Calculated properties

At the DFT-r2SCAN level, tetragonal Ni₈Si (I4/mmm, no. 139) shows a field gradient Vzz (Si) of 0.05 ×10²¹ V/m² and a field gradient's asymmetry (Si) of 0.00.

According to r²SCAN+rVV10, rhombohedral Rb₃Pa₃HfSe₈ (R3̄m, no. 166) has a field gradient Vzz (Rb) of -5.88 ×10²¹ V/m², a field gradient's asymmetry (Rb) of 0.12, a quadrupole coupling size (Rb) of 19.0 MHz, a highest NQR line (Rb) of 9.52 MHz, a field gradient Vzz (Hf) of -3.20 ×10²¹ V/m² and a field gradient's asymmetry (Hf) of 0.00.

At the DFT-r2SCAN level, hexagonal YSc₆Mg (P6̄m2, no. 187) shows a field gradient Vzz (Y) of 1.32 ×10²¹ V/m², a field gradient's asymmetry (Y) of 0.00, a field gradient Vzz (Mg) of 0.04 ×10²¹ V/m², a field gradient's asymmetry (Mg) of 0.00, a quadrupole coupling size (Mg) of 0.201 MHz and a highest NQR line (Mg) of 0.060 MHz.

At the r²SCAN+U level, trigonal Sr₃Mn₂PuO₉ (P3̄m1, no. 164) shows a field gradient Vzz (Mn) of 0.43 ×10²¹ V/m², a field gradient's asymmetry (Mn) of 0.32, a quadrupole coupling size (Mn) of 3.47 MHz and a highest NQR line (Mn) of 1.02 MHz.

At the r²SCAN+rVV10 level, LiTl3Pa2Se6 (C2/m) shows a field gradient Vzz (Li) of 0.054 ×10²¹ V/m², a field gradient's asymmetry (Li) of 0.16, a quadrupole coupling size (Li) of 0.053 MHz and a highest NQR line (Li) of 0.026 MHz.

According to r²SCAN+rVV10, monoclinic Rb₂MgBr₄ (P2₁/m, no. 11) has a field gradient Vzz (Mg) of -0.33 ×10²¹ V/m², a field gradient's asymmetry (Mg) of 0.03, a quadrupole coupling size (Mg) of 1.60 MHz and a highest NQR line (Mg) of 0.479 MHz.

At the DFT-r2SCAN level, trigonal LaMgAu₂Ga₂ (P3̄m1, no. 164) shows a field gradient Vzz (La) of -3.39 ×10²¹ V/m², a field gradient's asymmetry (La) of 0.00, a quadrupole coupling size (La) of 16.9 MHz, a highest NQR line (La) of 3.61 MHz, a field gradient Vzz (Mg) of 0.29 ×10²¹ V/m² and a field gradient's asymmetry (Mg) of 0.00.

According to r²SCAN+rVV10, Cs5HI4 (I4) has a field gradient Vzz (H) of -0.012 ×10²¹ V/m², a field gradient's asymmetry (H) of 0.00, a quadrupole coupling size (H) of 0.0008 MHz, a highest NQR line (H) of 0.0006 MHz, a field gradient Vzz (I) of -2.04 ×10²¹ V/m² and a field gradient's asymmetry (I) of 0.73.

According to DFT-r2SCAN, monoclinic Zn₂TiF₈ (C2/m, no. 12) has a field gradient Vzz (Zn) of -3.47 ×10²¹ V/m², a field gradient's asymmetry (Zn) of 0.57, a quadrupole coupling size (Zn) of 10.2 MHz, a highest NQR line (Zn) of 2.90 MHz, a field gradient Vzz (Ti) of 2.97 ×10²¹ V/m² and a field gradient's asymmetry (Ti) of 0.03.

At the r²SCAN+rVV10 level, rhombohedral GaZr₄S₈ (R3̄m, no. 166) shows a field gradient Vzz (Ga) of -0.23 ×10²¹ V/m², a field gradient's asymmetry (Ga) of 0.00, a quadrupole coupling size (Ga) of 0.932 MHz and a highest NQR line (Ga) of 0.466 MHz.

According to DFT-r2SCAN, tetragonal VPt₇ (I4/mmm, no. 139) has a field gradient Vzz (V) of -2.72 ×10²¹ V/m², a field gradient's asymmetry (V) of 0.00, a quadrupole coupling size (V) of 3.42 MHz and a highest NQR line (V) of 0.733 MHz.

At the DFT-r2SCAN level, tetragonal V₂CrIr₂CuAl₂ (P4̄m2, no. 115) shows a field gradient Vzz (V) of -1.65 ×10²¹ V/m², a field gradient's asymmetry (V) of 0.82, a quadrupole coupling size (V) of 2.08 MHz, a highest NQR line (V) of 0.414 MHz, a field gradient Vzz (Cr) of -0.56 ×10²¹ V/m² and a field gradient's asymmetry (Cr) of 0.00.

According to DFT-r2SCAN, tetragonal CaIrSiN (P4/nmm, no. 129) has a field gradient Vzz (Ca) of -2.53 ×10²¹ V/m², a field gradient's asymmetry (Ca) of 0.00, a quadrupole coupling size (Ca) of 2.50 MHz, a highest NQR line (Ca) of 0.535 MHz, a field gradient Vzz (Si) of -4.88 ×10²¹ V/m² and a field gradient's asymmetry (Si) of 0.00.

According to DFT-r2SCAN, Cs2TlBiF6 (Fm-3m) has a field gradient Vzz (Cs) of 0.00 ×10²¹ V/m², a field gradient Vzz (Tl) of 0.00 ×10²¹ V/m², a field gradient Vzz (Bi) of 0.00 ×10²¹ V/m², a field gradient Vzz (F) of 4.33 ×10²¹ V/m² and a field gradient's asymmetry (F) of 0.00.

At the DFT-r2SCAN level, tetragonal Rh₂CrGe (I4/mmm, no. 139) shows a field gradient Vzz (Ge) of -0.49 ×10²¹ V/m², a field gradient's asymmetry (Ge) of 0.00, a quadrupole coupling size (Ge) of 2.32 MHz and a highest NQR line (Ge) of 0.386 MHz.

According to DFT-r2SCAN, tetragonal YbPd₅Al₂ (I4/mmm, no. 139) has a field gradient Vzz (Al) of -0.80 ×10²¹ V/m², a field gradient's asymmetry (Al) of 0.00, a quadrupole coupling size (Al) of 2.85 MHz and a highest NQR line (Al) of 0.856 MHz.

At the DFT-r2SCAN level, orthorhombic SrPt₂In₄ (Pnma, no. 62) shows a field gradient Vzz (Sr) of 4.42 ×10²¹ V/m², a field gradient's asymmetry (Sr) of 0.60, a quadrupole coupling size (Sr) of 32.6 MHz and a highest NQR line (Sr) of 5.27 MHz.

At the DFT-r2SCAN level, tetragonal Ir₂ZrIn (I4/mmm, no. 139) shows a field gradient Vzz (Zr) of -1.61 ×10²¹ V/m², a field gradient's asymmetry (Zr) of 0.00, a quadrupole coupling size (Zr) of 6.86 MHz, a highest NQR line (Zr) of 2.06 MHz, a field gradient Vzz (In) of 1.34 ×10²¹ V/m² and a field gradient's asymmetry (In) of 0.00.

At the r²SCAN+rVV10 level, trigonal Bi₄MgTe₇ (P3̄m1, no. 164) shows a field gradient Vzz (Mg) of 0.135 ×10²¹ V/m², a field gradient's asymmetry (Mg) of 0.00, a quadrupole coupling size (Mg) of 0.651 MHz and a highest NQR line (Mg) of 0.195 MHz.

According to DFT-r2SCAN, orthorhombic Mg₆ZnBi (Amm2, no. 38) has a field gradient Vzz (Zn) of 4.10 ×10²¹ V/m², a field gradient's asymmetry (Zn) of 0.27, a quadrupole coupling size (Zn) of 12.1 MHz, a highest NQR line (Zn) of 3.58 MHz, a field gradient Vzz (Bi) of -7.31 ×10²¹ V/m² and a field gradient's asymmetry (Bi) of 0.25.

According to DFT-r2SCAN, tetragonal BaZnSbF (P4/nmm, no. 129) has a field gradient Vzz (F) of 0.05 ×10²¹ V/m² and a field gradient's asymmetry (F) of 0.00.

At the DFT-r2SCAN level, monoclinic Pd₄Ge₃Si (Pm, no. 6) shows a field gradient Vzz (Si) of -2.61 ×10²¹ V/m² and a field gradient's asymmetry (Si) of 0.47.

According to DFT-r2SCAN, orthorhombic ZrTa₃B₄ (Pmm2, no. 25) has a field gradient Vzz (Zr) of -2.57 ×10²¹ V/m², a field gradient's asymmetry (Zr) of 0.61, a quadrupole coupling size (Zr) of 11.0 MHz and a highest NQR line (Zr) of 3.09 MHz.

At the DFT-r2SCAN level, Zr6NiSn2 (P-62m) shows a field gradient Vzz (Ni) of 8.64 ×10²¹ V/m², a field gradient's asymmetry (Ni) of 0.00, a quadrupole coupling size (Ni) of 33.8 MHz, a highest NQR line (Ni) of 16.9 MHz, a field gradient Vzz (Sn) of 13.7 ×10²¹ V/m² and a field gradient's asymmetry (Sn) of 0.00.

At the r²SCAN+rVV10 level, orthorhombic LiTl₂CuTe₂ (Ibam, no. 72) shows a field gradient Vzz (Li) of 0.044 ×10²¹ V/m², a field gradient's asymmetry (Li) of 0.14, a quadrupole coupling size (Li) of 0.042 MHz, a highest NQR line (Li) of 0.021 MHz, a field gradient Vzz (Tl) of 3.61 ×10²¹ V/m² and a field gradient's asymmetry (Tl) of 0.72.

According to r²SCAN+rVV10, monoclinic C₁₂H₁₆Br₂N₂Na₂O₇S₂ (C2, no. 5) has a field gradient Vzz (Br) of 95.7 ×10²¹ V/m², a field gradient's asymmetry (Br) of 0.05, a quadrupole coupling size (Br) of 714 MHz and a highest NQR line (Br) of 357 MHz.

According to DFT-r2SCAN, La4PdAu3 (Pmm2) has a field gradient Vzz (Pd) of 5.18 ×10²¹ V/m², a field gradient's asymmetry (Pd) of 0.50, a quadrupole coupling size (Pd) of 82.7 MHz and a highest NQR line (Pd) of 23.8 MHz.

According to DFT-r2SCAN, Y6Mg5Bi (Immm) has a field gradient Vzz (Bi) of 4.31 ×10²¹ V/m², a field gradient's asymmetry (Bi) of 0.68, a quadrupole coupling size (Bi) of 44.0 MHz and a highest NQR line (Bi) of 7.04 MHz.

According to DFT-r2SCAN, tetragonal HfTiMnRh (P4mm, no. 99) has a field gradient Vzz (Rh) of -4.28 ×10²¹ V/m² and a field gradient's asymmetry (Rh) of 0.00.

According to r²SCAN+rVV10, monoclinic Sr₃Mg₂Sb₄ (C2/m, no. 12) has a field gradient Vzz (Mg) of 0.42 ×10²¹ V/m², a field gradient's asymmetry (Mg) of 0.70, a quadrupole coupling size (Mg) of 2.01 MHz and a highest NQR line (Mg) of 0.560 MHz.

According to DFT-r2SCAN, orthorhombic ScPd (Cmcm, no. 63) has a field gradient Vzz (Sc) of -0.57 ×10²¹ V/m², a field gradient's asymmetry (Sc) of 0.50, a quadrupole coupling size (Sc) of 3.04 MHz, a highest NQR line (Sc) of 0.635 MHz, a field gradient Vzz (Pd) of -7.62 ×10²¹ V/m² and a field gradient's asymmetry (Pd) of 0.57.

At the DFT-r2SCAN level, Ru2MnGa (P4/mmm) shows a field gradient Vzz (Ru) of 1.83 ×10²¹ V/m², a field gradient's asymmetry (Ru) of 0.89, a quadrupole coupling size (Ru) of 20.3 MHz, a highest NQR line (Ru) of 5.48 MHz, a field gradient Vzz (Mn) of -0.60 ×10²¹ V/m² and a field gradient's asymmetry (Mn) of 0.00.